Cs(NH3)NH2 [Pnma] / r²SCAN / ΔHf: -0.4 eV/atom
C7H9AuN4S2 [P-1] / r2SCAN+rVV10 / ΔHf: 0.0 eV/atom
SrNi2GeAs [I4mm, tetragonal] / r²SCAN / ΔHf: -0.6 eV/atom
Pb3SnSe4 [P4/mmm, tetragonal] / r2SCAN+rVV10 / ΔHf: -0.6 eV/atom
Li7N2I [R3m, rhombohedral] / r²SCAN / ΔHf: -0.7 eV/atom
HfPt8 [I4/mmm, tetragonal] / r²SCAN / ΔHf: -0.6 eV/atom
Ba4Rh3Cu [Pmm2] / r²SCAN / ΔHf: -0.2 eV/atom
Cs2CePu2Se6 [C2/m, monoclinic] / r2SCAN+rVV10 / ΔHf: -1.8 eV/atom
La2Ni4PdP3 [P-4m2, tetragonal] / r²SCAN / ΔHf: -0.9 eV/atom
Zr2CoRh [Pmn2_1, orthorhombic] / r²SCAN / ΔHf: -0.5 eV/atom
FePt2Au [P4/mmm, tetragonal] / r²SCAN / ΔHf: -0.2 eV/atom
BaSrAuAs [F-43m, cubic] / r2SCAN+rVV10 / ΔHf: -1.1 eV/atom
Ti3Co2Rh [P4/mmm, tetragonal] / r²SCAN / ΔHf: -0.5 eV/atom
CsAg2AuBr8 [P-1, triclinic] / r2SCAN+rVV10 / ΔHf: -0.6 eV/atom
Ra2MnUO6 [Fm-3m, cubic] / r2SCAN+U / ΔHf: -3.1 eV/atom
HfZrSnC [P-3m1, trigonal] / r²SCAN / ΔHf: -0.9 eV/atom